Computed values

Compound  Space group  System  experiment  Functional  Remark  E_form [eV atom⁻¹]
LaY₂Ni₄Zn₂  C2/m  -  -  HSE06  doubtful: it includes the strain energy of another functional's geometry  -0.4
BaIn4Sb2  C2/m  -  -  r2SCAN  doubtful: it includes the strain energy of another functional's geometry  -0.4
Ag₆GeSO₈  I4₁/amd  -  -  mBEEF  doubtful: it includes the strain energy of another functional's geometry  -0.9
CsH₂I  Pmmn  -  -  r2SCAN+rVV10  -  -1.0
TaNb₃Se₃S₃  Pm  -  -  PBEsol  -  -1.0
MgZnAl₄O₈  Amm2  -  -  PBEsol+D3(BJ)  doubtful: it includes the strain energy of another functional's geometry  -2.8
NbCuAl  I4mm  -  -  MS1  doubtful: it includes the strain energy of another functional's geometry  -0.3
Pb2Cl5F  I4mm  -  -  PBEsol  -  -1.0
Hf₃TiNb₂CoSb₂  Amm2  -  -  MACE-MPA-0 (machine-learned potential)  -  -0.4
In₃GaAl₄SbAs₇  Pm  -  -  vdW-DF2  -  -0.4
SrCaNI  R-3m  -  -  r2SCAN+D3(BJ)-ATM+SOC  doubtful: it includes the strain energy of another functional's geometry  -1.5
LaPt₃Al₂  Cmcm  -  -  SCAN+rVV10  doubtful: it includes the strain energy of another functional's geometry  -1.3
Sc4AsP2Se  P4/mmm  -  -  LDA  -  -1.6
BiTaO4  P-1  -  -  PBEsol  -  -2.3
CaHf4Zn5  P4/mmm  -  -  PBEsol  -  -0.2
Ti₂Cr₂C₃  R3̄m  -  -  PBEsol  -  -0.3
CaLaO4  Cm  -  -  LDA  doubtful: it includes the strain energy of another functional's geometry  -2.7
Ni₃AuBi₈  R3̄  -  -  HSE06  doubtful: it includes the strain energy of another functional's geometry  0.0
CuAgCl₈  C2  -  -  SOGGA11  doubtful: it includes the strain energy of another functional's geometry  0.0
Hg₈S₆TeSe  Cm  -  -  r2SCAN  -  -0.2
SbAsSSe₂  Cm  -  -  PET-OMat-S+D3(BJ) (machine-learned potential)  -  -0.2
Ba₅O₄  I4/m  -  -  PBEsol  -  -2.3
CeH₂P₂O₆  P3̄m1  -  -  r2SCAN+D3(BJ)  -  -2.3
ZrVSe₄  P2/m  atomically thin sheet, number of layers: 1  -  PET-OMat-S (machine-learned potential)  doubtful: it includes the strain energy of another functional's geometry  -1.0
BaLaBi  I4/mmm  -  -  r2SCAN  -  -1.0
BeHg2ZnSeTe3  Pm  -  -  SCAN+rVV10  -  -0.3
Ba₂SrRuO₅  Immm  -  -  SevenNet-0 (machine-learned potential)  -  -2.1
Nb₂WMo₂S₁₀  Cm  atomically thin sheet, number of layers: 1  -  vdW-DF2  doubtful: it includes the strain energy of another functional's geometry  -1.0
Rb2K2Cd2SnSi  Amm2  -  -  r2SCAN  -  -0.2
Fe₁₀CoNi  P1̄  -  -  r2SCAN  -  -0.1
LaLuCr₂CSi₂  Cmcm  -  -  HSE06  -  -0.2
Zn2TiO4  P4322  -  formation enthalpy -1649.8 kJ/mol (tetragonal, 298 K)  vdW-DF2  doubtful: it includes the strain energy of another functional's geometry  -2.4